## Bi₄S₃ [C2/m]
N12 results
DOS near EF (about ±0.4 eV): 0.219 states/eV per atom

## Mg₆Ag₂Ga [P3̄m1], neutral missing Ag atom, 36-atom supercell, elemental reference states
rVV10 results
remark: doubtful: it includes the strain energy of another functional's geometry
E_form: 0.94 eV

## Ti₃IrO [Cmcm], (110) surface, 5.7-Å-thick slab
PBEsol results
remark: doubtful: the cells may differ in a second way, such as a distortion that only some of them made, so their differences needn't come from the stated change
E_surf: 2.06 J m-2

## Sn₂Cd₆TeSSe₆ [Amm2]
HSE06 results
remark: doubtful: it includes the strain energy of another functional's geometry
enthalpy of mixing ΔH_mix from the I4mm end members SnCd₃SSe₃ and SnCd₃TeSe₃: 0.428 meV/atom

## RuZn₆ [Fm3̄m], Zn-site Cu, on 1 of 24 sublattice sites
HSE06 results
substitutional energy: -0.10 eV

## MnFe₅ [P6/mmm]
PBEsol results
mass per unit volume: 9.214 g/cc
mean nearest-neighbour distance: 2.265 Å
lattice constant a: 3.809 Å
c lattice constant: 4.792 Å
mean bond length at the Fe site for 11-fold coordination: 2.418 Å
mean bond length at the Mn site for 11-fold coordination: 2.486 Å

## NaZnP [P6₃/mmc], neutral antisite Zn on the Na sublattice, 24-atom supercell, elemental reference states
HSE06 results
remark: doubtful: it includes the strain energy of another functional's geometry
E_form: 2.34 eV

## Mg₂ZnSn₅O₈ [Pmm2], Mg-site Li (site 2 of 2), on 1 of 4 sublattice sites
rVV10 results
substitutional energy: 1.25 eV